First-principles data

AuCu3Sn4 [No. 164], (10-10) surface, 10.8-Å-thick slab; GGA-PBEsol; work function 4.39 eV
Nb6Ta4MoTi [Imm2]; r²SCAN; formation energy -0.01 eV/atom
Ba2ThS6 [P42/nmc], (100) surface, 10.9 Å film; HISS; electron affinity 2.58 eV
Ta5WC6 [No. 12]; GGA-PBEsol; density of states within about 0.4 eV of the Fermi level 0.338 states/eV per atom; shear modulus (Hill average) 233.6 GPa; Young's modulus (Hill average) 573.6 GPa; Poisson's ratio (Hill average) 0.228; longitudinal speed of sound in a polycrystal 6.681 km/s; transverse speed of sound in a polycrystal 3.967 km/s
Pb6SnSe4Te3 [No. 8], neutral V_Te center (site 3 of 3), 42-site supercell, all Δμ = 0 relative to the elemental phases; PET-OMAD-S (machine-learned potential); formation energy 1.80 eV
MgVI4 [No. 10]; rVV10 (remark: doubtful); mean electron effective mass 1.16 m_e
Co12NiPd3 [No. 187]; optPBE-vdW; computed band gap 0.00 eV
σ-Ni2P2O7 [P21/c], neutral P vacancy, 44-atom cell; HSE (remark: not the ground state); computed gap between filled and empty levels 1.018 eV; net spin moment of the cell 17 μB; largest spin moment on one atom 1.806 μB
Ta3MoN4 [No. 10], (110) surface, 12.5-Å-thick slab; HISS; computed band gap 0.00 eV
Ga5P4Sb [I-4], (100) surface, 17.6 Å film; HSE12s+SOC; computed smallest direct gap 1.681 eV
InGa2Al5N8 [Pmm2], neutral Ga-on-Al antisite (site 4 of 4), 32-atom cell, from the pure elements; r²SCAN+rVV10; formation energy 2.48 eV
rock-salt MgSe, Te_Mg center, 1 of 27 replaced; GGA-PBEsol; substitution energy 4.49 eV
WMo3Se6Te2 [No. 44], neutral O_i center, cell size N_atoms = 24; PBE0; computed widest gap near the Fermi level 1.582 eV; computed gap between filled and empty levels 1.582 eV
BaSrSeTe [R3m], (11-20) surface, 9.3 Å film; PBEsol+D3(BJ); computed band gap 1.74 eV
Fe4Pt3Ni [No. 123], (110) surface, 9.4-Å-thick slab; SOGGA; work function 4.89 eV
Au2AgInSb [No. 156], (11-20) surface, 8.6-Å-thick slab; GGA-PBEsol; density of states within about 0.2 eV of the Fermi level 0.316 states/eV per atom